Simulation summary

Task: estimate the HSE12s result for the (101) surface of Rh5Zn (P4/mmm) (13.1 Å film).
Answer: D(E) averaged from about 0.2 eV below to about 0.2 eV above E$_{F}$ 0.785 states/eV per atom

Task: estimate the SG4 result for the (110) facet of SrPt$_{2}$In$_{3}$ (Cmcm, #63) (20.2 Å slab) (remark: doubtful).
Answer: D(E) averaged from about 0.2 eV below to about 0.2 eV above E$_{F}$ 0.396 states/eV per atom

Q: What does BLYP give for RuNi$_{4}$ (I4/m, #87)?
A: The D(E) averaged from about 0.2 eV below to about 0.2 eV above E$_{F}$ is 1.534 states/eV per atom.

Q: What does HSE06 give for the (100) facet of Zr$_{2}$Zn$_{3}$ (Fdd2, #43) (6.9 Å slab)?
A: The D(E) averaged from about 0.2 eV below to about 0.2 eV above E$_{F}$ is 0.724 states/eV per atom.

Q: What does HSE06 give for the (100) facet of Co$_{2}$NiAl (I$\bar{4}$m2, #119) (9.1 Å slab)?
A: The D(E) averaged from about 0.2 eV below to about 0.2 eV above E$_{F}$ is 0.300 states/eV per atom, the spin polarisation of the electronic states near the Fermi level is 20.73 % and the maximum local spin moment is 1.829 μB.

Q: What does PBEsol give for ScInSe2 (R3m)?
A: The D(E) averaged from about 0.2 eV below to about 0.2 eV above E$_{F}$ is 0.079 states/eV per atom.

Q: What does PBEsol give for the (11$\bar{2}$0) facet of CoPt$_{2}$Cu (R3m, #160) (6.7 Å slab)?
A: The D(E) averaged from about 0.2 eV below to about 0.2 eV above E$_{F}$ is 1.003 states/eV per atom, the spin polarisation of the electronic states near the Fermi level is -30.17 % and the maximum local spin moment is 2.012 μB.

Task: estimate the BEEF-vdW result for the (001) facet of Ca$_{4}$In$_{2}$O (I4$_{1}$/amd, #141) (13.7 Å slab).
Answer: D(E) averaged from about 0.2 eV below to about 0.2 eV above E$_{F}$ 0.750 states/eV per atom